Simulation summary

We ran PET-MAD-S 1.6 (machine-learned potential) on Pb3GeSn8S8Te2Se2 (Cm) (remark: doubtful: the cell and its end members may not have kept one structure) and found that its excess enthalpy over a mechanical mixture of Cm Pb₂Sn₄S₄TeSe and Cm Ge₂Sn₄S₄TeSe is 3.532 meV atom⁻¹.

When Ge₃PbS₈Se₂Sn₈Te₂ (Cm) is calculated with PET-MAD-S 1.6 (machine-learned potential) (remark: doubtful: the cell and its end members may not have kept one structure), the excess enthalpy over a mechanical mixture of Cm Pb₂Sn₄S₄TeSe and Cm Ge₂Sn₄S₄TeSe is -0.972 meV atom⁻¹.